Compound & Symmetry & Case & Theory & Remark & Result \\
\hline
gaseous AlEt3 & - & name: triethylaluminium & binary-encounter-Bethe (BEB) theory on G0W0 levels//ωB97X-D3(BJ) & this method missed its lab check & σ$_{max}$ (total electron-impact ionization) 22.2 Å² \\
Hf(NH)I$_3$* + H* -> Hf(NH)I$_2$* + HI* on Hf/N-terminated HfN (100) & - & - & harmonic transition-state theory on RPBE//rev-vdW-DF2 & freeing the products takes more than this barrier; a reactant or product has no intact minimum & lg(k$_f$/s⁻¹) at 200 °C, site-normalised, unit coverages -18.0; lg(k$_f$/s⁻¹) at 300 °C, site-normalised, unit coverages -12.6; lg(k$_f$/s⁻¹) at 400 °C, site-normalised, unit coverages -8.7 \\
sapphire (Al$_2$O$_3$) & - & Ca–Cu complex (Ca$_{\mathrm{Al}}$–Cu$_{\mathrm{i}}$), charge -1, spin 1/2, about C3 symmetry, nucleus: Ca with 9 O at 2.04 to 2.80 Å, part of the defect, 2.7 Å from the atom with the most spin & hybrid DFT (HSE06) & this charge is never the stable one; the isotropic part lacks core polarization & smallest-magnitude principal value of the ⁴³Ca hyperfine tensor -0.93 MHz; Ca-43 hyperfine principal value with the intermediate modulus -0.93 MHz; principal ⁴³Ca hyperfine coupling largest in magnitude -1.18 MHz \\
Ti on Si's site with added H near the HfO$_2$/SiO$_2$/Si$_{0.75}$Ge$_{0.25}$(001) interface, with Si$_{0.75}$Ge$_{0.25}$ strained to Si & - & d = 3.2 Å into Si$_{0.75}$Ge$_{0.25}$, measured from interface 1 (SiO$_2$ on the upper (001) face of Si$_{0.75}$Ge$_{0.25}$) & HISS & one site in one model; the passivant doesn't stay bonded at the defect; includes a wider rearrangement of the stack; not checked against measurements & H binding energy at fixed charge state q = 0 (free-atom reference, positive = bound) 2.10 eV; hydrogen binding energy referenced to the free atom (Fermi energy at the Si$_{0.75}$Ge$_{0.25}$ valence-band maximum, positive if favourable) 2.37 eV \\
4H-SiC & P63mc & B on Si's site next to F on C's site, 4H polytype, charge +1, spin 1/2, on the hexagonal site of Si and the quasi-cubic site of C, about C1 symmetry, nucleus: Si with 4 C at 1.88 to 1.89 Å, 2.9 Å from the atom with the most spin & DD-PBE0 on HSE06 geometries & this charge is never the stable one; rough, as it's sensitive to the k-mesh; the isotropic part lacks core polarization & ²⁹Si isotropic hf coupling (A$_{xx}$ + A$_{yy}$ + A$_{zz}$)/3 -49.8 MHz; b(²⁹Si) (A∥ = a + 2b) -2.04 MHz \\
monoclinic HfO$_2$ & - & Y–Cu complex (Y$_{\mathrm{Hf}}$–Cu$_{\mathrm{i}}$), charge state -2 & DFT (r2SCAN) & such values missed their lab check, which had only other elements & initial-state shift in Hf 4f core-electron binding energy (ΔCEBE) from its perfect-crystal value, for a single atom 2.6 Å from the defect center -0.40 eV; initial-state shift in Hf 4f core-electron binding energy (ΔCEBE) from its perfect-crystal value, for a single atom 2.7 Å from the defect center -0.76 eV; initial-state shift in Hf 4f core-electron binding energy (ΔCEBE) from its perfect-crystal value, for a single atom 2.8 Å from the defect center -0.68 eV; initial-state shift in Hf 4f core-electron binding energy (ΔCEBE) from its perfect-crystal value, for a single atom 3.9 Å from the defect center -0.81 eV \\
reaction Co(Me-amd)2* → Co(CH3NC(CH3)NCH2)(Me-amd)* + H* on Co/Si-terminated CoSi(100) precovered with 6.4 Cl per nm² & - & 1.56 nm² cell, Me-amd: N,N'-dimethylacetamidinate & harmonic transition-state theory on r2SCAN+rVV10//rev-vdW-DF2 & the same calculation in rev-vdW-DF2 missed its lab check on clean surfaces' barriers; the barrier may be far too high, as the path may not begin at the reactant's lowest pose; the surface itself rearranges; the layer rearranges into a higher form than its reference, and a lower one may exist; the barrier may be too low, as DFT didn't follow the whole path; the slab's lower magnetic state isn't used; may be too fast, as any rise to the separated fragments isn't counted; may be bound too weakly, as this method favours another spin & log10(reaction probability per collision from the gas) at 300 °C, site blocking by the layer ignored 0.0 \\
GaN & - & Sn–F complex (Sn$_{\mathrm{Ga}}$–F$_{\mathrm{i}}$), charge +1, spin 1/2, about C1 symmetry, nucleus: F with 1 Ga at 1.90 Å, 1 N at 2.16 Å and 1 Sn at 2.23 Å, part of the defect, 2.16 Å from the atom with the most spin & PBEsol on HSE06 geometries & in a test radical the isotropic part was over 25% off the all-electron value & Fermi contact hyperfine constant for ¹⁹F 266 MHz; ¹⁹F axial hyperfine parameter (A∥ − a$_{iso}$)/2 130 MHz \\
amorphous oxide of Ga and Zn in the atomic ratio 1:1 & - & Ga atom (bonded to 4 O at 1.79 to 1.98 Å), quenched, defect-free, sample ID 5 & DFT (r2SCAN) & such values missed their lab check; a learned potential made the glass & gallium-71 quadrupolar coupling C_Q -25.6 MHz; quadrupolar asymmetry parameter η$_Q$ 0.80 \\
amorphous In-Ga oxide (In:Ga = 3:1) & - & O atom (bonded to 4 In; to 2 In and 1 Ga without the defect; 2.61 Å from the defect) at interstitial H (charge -1; as H on metal; nearest metals Ga at 1.6 Å, In at 2.4 Å, In at 3.1 Å, In at 3.3 Å and Ga at 3.6 Å) & DFT (r2SCAN) & such values missed their lab check; a learned potential made the glass; usually not the lowest form at this charge; includes a lasting rearrangement of the glass & ¹⁷O quadrupole coupling constant (C_Q) 2.30 MHz; quadrupolar asymmetry parameter η$_Q$ 0.62 \\
reaction Rh(EtCp)(cod)* → Rh(cyclo[CCH2CH2CHCHCH2CH2CH])(EtCp)* + H* on Rh(211) precovered with 11.2 H per nm² & - & 1.78 nm² cell, cod: 1,5-cyclooctadiene & harmonic transition-state theory on RPBE//rev-vdW-DF2 & the barrier may be too high, as the path starts above the reactants' lowest state; may be too fast, as any rise to the separated fragments isn't counted & log10(reaction probability per collision from the gas) at 300 °C, site blocking by the layer ignored -25.9 \\
bare Co(0001) & - & ordered monolayer of the carboxylic acid C7HF5O2 (R-COOH → RCOO* + ½ H2, R = pentafluorophenyl), 3.81 molecules per nm², 2 per cell & BEEF-vdW on rev-vdW-DF2 geometries & this kind of calculation missed its lab check; such changes were mostly too negative & change in work function after coating (Δφ) 0.35 eV \\
C-type Y$_2$O$_3$ & - & vacant Y site (VY), at the Y site with 6 O neighbors (average distance 2.28 Å), spin moment 0 μB in the -1 charge state and 1 μB in the -2 charge state, with the -2 charge state in a metastable structure & hybrid DFT (HSE06) & one charge is never the lowest (negative U); a lower electronic state was found; one vibration describes it poorly; from an extrapolated curve; such barriers missed their lab check, and real ones can be far lower & classical electron capture barrier at charge -1 from the configuration coordinate diagram 0.08 eV; nonradiative electron capture barrier in the Marcus approximation, charge state -1 before capture 0.00 eV \\
thermal ALD of ZrSi$_2$ on Si-terminated ZrSi$_2$(021) (axes c < a < b) from ZrBr$_4$, then SiH$_4$ & - & doses: 10 Pa for 2 s then 100 Pa for 10 s, with 5 s purges & a mean-field microkinetic model on optB88-vdW//rev-vdW-DF2 (worse than guessing on published processes) & this model missed its lab check; some by-products' volatility is assumed; no growth of ZrSi2; that may be false, as this functional puts deposition too far uphill & net Si GPC at 100 °C 0.00 atoms/nm²; net Zr GPC at 100 °C 0.00 atoms/nm²; net Si GPC at 300 °C 0.12 atoms/nm²; net Zr GPC at 300 °C 0.062 atoms/nm² \\
transfer of one hydrogen atom from CH$_3$CH(CH$_3$)OH* to the surface, leaving CH$_3$CH(CH$_3$)O*, on Ir(111) initially covered with 1.9 EtCp groups/nm² & - & slab area 1.61 × 10⁻¹⁴ cm² per cell & rev-vdW-DF2 & this method missed its lab check on clean surfaces' barriers; it binds differently on the clean surface; the clean surface's cell may differ in width & coverage-induced shift of the transition-state energy from its clean-surface value, both relative to the gas phase -0.02 eV \\
alpha-WB & - & (110) surface orientation, [1$\bar{1}$0] transport direction, no grain boundaries, purely diffuse surface scattering & r2SCAN + a Boltzmann size-effect model & not checked against measurements; its bulk resistivity comes from a calculation that missed its lab check & 295 K resistivity of a square nanowire, 5 nm × 5 nm cross-section 27.0 μΩ·cm; 295 K resistivity of a square nanowire, 10 nm × 10 nm cross-section 20.1 μΩ·cm; 295 K resistivity of a square nanowire, 20 nm × 20 nm cross-section 16.5 μΩ·cm \\